Computed values

HSE06 on r2SCAN geometries predicts that an O atom (bonded to 1 In, 2 Ga and 1 Zn; 2.98 Å from the defect) at an O vacancy (charge 0; the missing O was bonded to 1 In, 1 Ga and 1 Zn; nearest metals Ga at 1.5 Å, In at 1.9 Å, Zn at 3.0 Å, Zn at 3.4 Å and Zn at 3.7 Å) in low-density a-InGaZnO4 (ρ = 5.24 g/cm³) (remark: such values missed their lab check; a learned potential made the glass) has a C_Q(¹⁷O) of 3.53 MHz.